W2C [P-31m], O trapped at a vacancy of W, O next to 3 W and 1 C, including the vacancy's formation, O taken from H2O with release of H2, removed W referred to the pure element / PBEsol on rescaled r²SCAN geometries (remark: not checked against measurements) / solution energy (without zero-point energy) 2.73 eV / solution energy (with zero-point energy from r2SCAN) 2.53 eV
GaN (gallium(III) nitride), Li–Si complex (Li_Ga–Si_Ga), charge 0, Cs symmetry, local vibrational mode: the 11th highest of 11, in a phonon gap / r²SCAN (remark: its lab check passed, but had no case like this) / isotope shift of the harmonic wavenumber (³⁰Si in place of ²⁸Si at the defect's Si) -1.3 cm-1 / isotope shift of the harmonic wavenumber (⁶Li in place of ⁷Li at the defect's Li) 11.5 cm-1 / isotope shift of the harmonic wavenumber (¹⁵N in place of ¹⁴N at an N 1.73 Å from the defect's Si) -1.8 cm-1
AlN (aluminum nitride), Ti–H complex (Ti_Al–H_i), total magnetic moment 0 μB for q = +2 and 1 μB for q = +1, metastable configuration at q = +2 / HSE06 (remark: one charge is never the lowest (negative U); the pair isn't bound at some charges; from an extrapolated curve; such barriers missed their lab check, and real ones can be far lower) / classical capture barrier from the configuration-coordinate curves (electron capture at charge +2) 1.48 eV
hydroxylated α-cristobalite SiO2(101) (single silanols, 4.9 OH/nm²), band of the Hf-O stretch of OH bonded to Hf and Zn (one mode per cell) at the reacting site after the step Hf-O-H* + ZnEt2 → Hf-O-ZnEt* + C2H6 (earlier: HfCl4 binds at O-H and loses Cl as HCl, then H2O replaces the grafted group's Cl with OH, releasing HCl (three times)), supercell cross-section 1.6 nm² / r²SCAN+rVV10 (remark: the product may have lower forms) / mean length of the stretching bonds 2.006 Å / Cartesian force constant between the bond's two atoms (along the bond) 15.9 eV/Å² / share of the named motion in the band 59 %
reaction SiH3CH3* → CH3* + SiH3* on Ru/Si-terminated CsCl-type RuSi(110) precovered with 6.2 CO per nm², cell cross-section 0.97 nm^2 / harmonic transition-state theory on rev-vdW-DF2 (remark: this method missed its lab check on clean surfaces' barriers; the surface itself rearranges) / log10 of the backward rate constant in s⁻¹ (300 °C, per site at unit coverages) 0.4 / log10 of the reaction probability per collision from the gas (300 °C, if the layer doesn't block it) -8.6
gas-phase dissociative electron attachment e⁻ + SeMePh → SePh⁻ + CH3 / CCSD(T)//ωB97X-D3(BJ) (remark: not checked against measurements) / thermochemical threshold energy at 0 K 0.26 eV
(100)-oriented Si0.5Ge0.5 with a 2×1 surface whose dimer atoms each carry one H, etch step H2O2(g) → H2O (near the surface, with no covalent bond to it) + O (on a further Ge and its neighbour Ge), with the surface's Ge-Ge and Ge-Ge parted (the first reaction of H2O2 near the Ge-Ge back bond of (*Ge)(*Si)(*SiH)GeH), near the site: one Ge that starts bonded to Si at 2.38, Ge at 2.44, Ge at 2.44 and Ge at 2.46 Å, 1.22 nm² cell / r²SCAN+rVV10 (remark: not checked against measurements; one random arrangement of the alloy) / adsorption energy before reaction (negative if bound) -0.30 eV / reaction energy (from the separated reactants to the product) -1.50 eV
pristine (111) facet of Pd, ordered monolayer of the carboxylic acid C5H10O2 (R-COOH → RCOO* + ½ H2, R = butyl), areal density 5.09 nm⁻², 1-molecule supercell / BEEF-vdW on rev-vdW-DF2 geometries (remark: not checked against measurements; r2SCAN+rVV10's magnetism here may be an artefact) / reaction energy per molecule (from the uncoated surface and the gas, negative if favourable) -0.14 eV / work function of the uncoated surface 5.48 eV